Simulation summary

Formula; Symmetry; Method; Smallest nickel–nickel separation d_min [Å]; Shortest Y–Ni distance [Å]; Shortest Y–Mg distance [Å]
Y6MgNi2; Immm, orthorhombic; r2SCAN meta-GGA; 2.36; 2.74; 3.08